Computed values

| Formula | Space group | System | Functional | Figure of merit zT at 600 K and optimal electron doping, with κl scaled from its 300 K value |
|---|---|---|---|---|
| γ-indium sesquiselenide | - | - | derived from AMSET without the carriers' screening of phonons (r2SCAN's bands fitted to HSE06's, with spin-orbit coupling), and from the phonons' Boltzmann equation (r2SCAN+rVV10) | 0.26 |
| As2 Mg1 Zn2 | No. 164 | temperature: 300 | derived from AMSET without the carriers' screening of phonons (r2SCAN's bands fitted to HSE06's, with spin-orbit coupling), and from the phonons' Boltzmann equation (r2SCAN) | 0.86 |
| Ag1 Ba1 Sc1 Te3 | No. 63 | temperature: 300 | derived from AMSET without the carriers' screening of phonons (r2SCAN's bands fitted to HSE06's, with spin-orbit coupling), and from the phonons' Boltzmann equation (r2SCAN) | 0.36 |
| Nb1 Se3 Tl1 | No. 19 | temperature: 300 | derived from AMSET without the carriers' screening of phonons (r2SCAN's bands fitted to HSE06's, with spin-orbit coupling), and from the phonons' Boltzmann equation (r2SCAN+rVV10) | 0.55 |
| Ag3Cu8AuO6 | C2/m | - | derived from AMSET without the carriers' screening of phonons (r2SCAN's bands fitted to HSE06's, with spin-orbit coupling), and from the phonons' Boltzmann equation (r2SCAN+U) | 0.47 |
| TlTaS3 | Pnma | temperature: 300 | derived from AMSET without the carriers' screening of phonons (r2SCAN's bands fitted to HSE06's, with spin-orbit coupling), and from the phonons' Boltzmann equation (r2SCAN+rVV10) | 0.37 |
| 2H-MoTe2 | P63/mmc | - | derived from AMSET without the carriers' screening of phonons (r2SCAN's bands fitted to HSE06's, with spin-orbit coupling), and from the phonons' Boltzmann equation (r2SCAN+rVV10) | 0.61 |
| Sc1 Si1 Te3 | No. 148 | temperature: 300 | derived from AMSET without the carriers' screening of phonons (r2SCAN's bands fitted to HSE06's, with spin-orbit coupling), and from the phonons' Boltzmann equation (r2SCAN+rVV10) | 0.41 |
| K1 La1 Sn3 Te5 | No. 160 | temperature: 600, bands: hse06, carriers: electrons, doping: 19 | derived from AMSET without the carriers' screening of phonons (r2SCAN's bands fitted to HSE06's, with spin-orbit coupling), and from the phonons' Boltzmann equation (r2SCAN+rVV10) | 0.72 |
| Bi3 Lu1 Sr3 | No. 198 | temperature: 300 | derived from AMSET without the carriers' screening of phonons (r2SCAN's bands fitted to HSE06's, with spin-orbit coupling), and from the phonons' Boltzmann equation (r2SCAN+rVV10) | 0.96 |
| Ag1 Al2 Cu1 Se4 | No. 121 | - | derived from AMSET without the carriers' screening of phonons (r2SCAN's bands fitted to HSE06's, with spin-orbit coupling), and from the phonons' Boltzmann equation (r2SCAN) | 0.28 |
| Ag3 Ta1 Te4 | No. 215 | temperature: 300 | derived from AMSET without the carriers' screening of phonons (r2SCAN's bands fitted to HSE06's, with spin-orbit coupling), and from the phonons' Boltzmann equation (r2SCAN+rVV10) | 0.85 |
| As2 Se1 Te2 | No. 14 | temperature: 300 | derived from AMSET without the carriers' screening of phonons (r2SCAN's bands fitted to HSE06's, with spin-orbit coupling), and from the phonons' Boltzmann equation (r2SCAN+rVV10) | 1.31 |
| trithorium tetraphosphide | No. 220 | temperature: 600, bands: hse06, carriers: electrons, doping: 19 | derived from AMSET without the carriers' screening of phonons (r2SCAN's bands fitted to HSE06's, with spin-orbit coupling), and from the phonons' Boltzmann equation (r2SCAN) | 0.4 |
| BiCdI2 | P-3m1 | temperature: 300 | derived from AMSET without the carriers' screening of phonons (r2SCAN's bands fitted to HSE06's, with spin-orbit coupling), and from the phonons' Boltzmann equation (r2SCAN+rVV10) | 0.65 |
| Cu3TaTe4 | P-43m | temperature: 300 | derived from AMSET without the carriers' screening of phonons (r2SCAN's bands fitted to HSE06's, with spin-orbit coupling), and from the phonons' Boltzmann equation (r2SCAN) | 0.87 |